Simulation summary

| Crystal | Space group | Case | Functional | Remark | ²⁷Al isotropic hyperfine coupling constant [MHz] | ²⁷Al anisotropic hyperfine constant b (A∥ = a + 2b) [MHz] |
|---|---|---|---|---|---|---|
| wurtzite AlN | - | Zn substitutional on Al neighboring a Mg substitutional on Al, charge -1, spin 1/2, about Cs symmetry, nucleus: Al with 4 N at 1.86 to 1.90 Å, 1.86 Å from the atom with the most spin, mean of 2 alike | PBEsol on HSE06 geometries | the isotropic part lacks core polarization | -17.1 | 0.50 |
| α-Al2O3 | R-3c | Os on Al's site, charge +2, spin 3/2, about C3 symmetry, nucleus: Al with 6 O at 1.82 to 2.03 Å, 3.6 Å from the atom with the most spin, mean of 3 alike | r2SCAN on HSE06 geometries | the isotropic part lacks core polarization | 2.51 | 0.71 |